{"compound": "SiH(OSiH₃)₂–OSiH₃ + HF/H₃O⁺ reaction in water (Si–O cleavage, cluster model of hydrogen silsesquioxane)", "system": "associative mechanism, 3 additional explicit waters, preformed etchant complex at 1 mol/L", "method": "PBE0-D3(BJ)/SMD//B3LYP-D4", "remark": "this method missed its lab check; the change with temperature is unreliable", "log10 k (Eyring, per bond, k in s⁻¹, 80 °C, 1 M preassociated etchant)": -0.7}
{"compound": "a-InGaZnO₄ at a low density of 5.24 g/cm³", "system": "Zn atom (with a share of the trapped electrons; neighbours O at 1.99, 2.03 and 2.12 Å; nearest metal Ga at 2.46 Å; 4.63 Å from the defect) at interstitial H (charge -1; as a hydroxyl; nearest metals In at 2.6 Å, In at 2.6 Å, Ga at 2.7 Å, Ga at 2.8 Å and In at 2.8 Å)", "method": "r2SCAN", "remark": "a learned potential made the glass; metals trap two of the electrons, and in HSE06 such forms are almost never as stable as charge +1", "additional s electron count in the atom's sphere compared with its defect-free value": 0.09}
{"compound": "dissociative electron attachment to gas-phase C₅F₁₀O yielding F⁻ and CF₃C(O)C(CF₃)₂", "system": "parent molecule: perfluoro(3-methyl-2-butanone)", "method": "PBE0-D3(BJ)//ωB97X-D3(BJ)", "remark": "not checked against measurements", "thermodynamic energy threshold E_thr at 0 K [eV]": 1.01}
{"compound": "one Cs atom on free-standing graphene with a single C vacancy whose 3 rim atoms are replaced by N", "method": "rev-vdW-DF2 on r²SCAN+rVV10 geometries", "remark": "the same calculation in r2SCAN+rVV10 missed its lab check", "binding energy at the most stable site, relative to the free atom (positive = bound) [eV]": 3.33, "penetration transition-state energy vs. free atom [eV]": 7.64, "energy at the most stable site relative to an adatom on the pristine sheet [eV]": -1.80, "energy at the through-sheet saddle point with respect to an adatom on the defect-free sheet [eV]": 9.17}
{"compound": "gallium phosphide", "space_group": "P6₃mc", "system": "cubic stacking inclusion, four layers thick, on (0001), for the pair of bounding faces", "method": "LDA on r²SCAN geometries", "remark": "not checked against measurements", "fault energy per unit area [mJ/m²]": -93.9}
{"compound": "titanium nitride", "space_group": "Fm3̄m", "system": "iron substituting for titanium, Δμ_i ≤ 0 and vacancy E_f ≥ 0 as the only bounds on the rich limits, no limits from other compounds", "method": "PBEsol on r²SCAN geometries", "remark": "not checked against measurements", "defect formation energy of dissolved Fe, Ti-rich chemical potentials, bulk Fe reference [eV]": 2.95, "defect formation energy of dissolved Fe, N-rich chemical potentials, bulk Fe reference [eV]": 0.41}
{"compound": "vacuum-separated HfO₂ (001) slab containing 6 cation layers and constructed from the monoclinic structure (space group P21/c)", "system": "bare slab subjected to a biaxial strain of +1.5%", "method": "one-shot HSE06 on r²SCAN+rVV10 orbitals and geometries", "remark": "not checked against measurements; the k-mesh can miss a band edge", "ionisation potential averaged over the two faces [eV]": 8.02, "electron affinity averaged over both surfaces [eV]": 2.67, "calculated band gap (counting any surface states) [eV]": 5.36}
{"compound": "aqueous silicon–hydrogen bond oxidation in the Si(GeH₃)₂(SiH₃)–H cluster model of SiGe with H₂O₂ as the oxidant", "system": "alternative to the lowest reaction path found, via single-step oxidation, 3 extra explicit waters, c(etchant) = 1 mol/L", "method": "LC-ωPBE-D3(BJ)/SMD//B3LYP-D4", "remark": "this method missed its lab check", "Gibbs free energy barrier at 25 °C (largest rise from the reactants or any preceding minimum) [kJ/mol]": 201.3}
{"compound": "amorphous InGaZnO_x (In/Ga/Zn molar ratio 1/4/1)", "system": "In atom (bonded to 6 O; 3.34 Å from the defect) at interstitial H (charge +1; as a hydroxyl; nearest metals In at 2.5 Å, In at 2.7 Å, Ga at 3.0 Å, In at 3.2 Å and In at 3.3 Å)", "method": "LAK on r²SCAN geometries", "remark": "such values missed their lab check, which had only other elements; a learned potential made the glass; the sign means little, as η is near 1", "QCC C_Q for In-115 [MHz]": -135}
{"compound": "β-Ga2O3 (C2/m) with Ge on 1.67% of the Ga sites (6.3×10²⁰ cm⁻³)", "system": "periodic array of neutral dopants, site beside 4 O, at the undoped r2SCAN lattice, site symmetry m, no spin-orbit coupling", "method": "TASK on r²SCAN geometries", "remark": "not checked against measurements; another form is close in energy, and other methods may prefer it", "Fermi energy E_F above the conduction-band minimum (CBM) [eV]": 0.764}
{"compound": "gas-phase dissociative attachment of an electron to [GaBr₃]2 (ionic fragment: GaBr₃⁻, neutral fragment: GaBr₃)", "method": "B2GP-PLYP-D3(BJ)//ωB97X-D3(BJ)", "remark": "not checked against measurements", "thermodynamic energy threshold E_thr at 0 K [eV]": -0.93}
{"compound": "a-Al₂O₃ with a surface OH coverage of 7.2 per nm²", "system": "reaction [C2H2N3]H* + MoCl5 → [C2H2N3]MoCl4* + HCl at a full inhibitor layer of 1,2,4-triazole (bound by triazole + OH* → C2H2N3* + H2O; 2.7 per nm²), cell footprint 1.11 nm², gas pressure set to 10 Pa", "method": "transition-state theory on HSE06-D3(BJ)//r²SCAN+rVV10", "remark": "not checked against measurements; one patch of a glass that a learned potential made; the slab has a lower form; with estimated vibrations", "lg(r_net / s⁻¹) per site, competing pathways excluded, T = 250 °C": -15.6, "lg(r_net / s⁻¹) per site, competing pathways excluded, T = 400 °C": -9.9, "lg(r_net / s⁻¹) per site, competing pathways excluded, T = 550 °C": -8.1}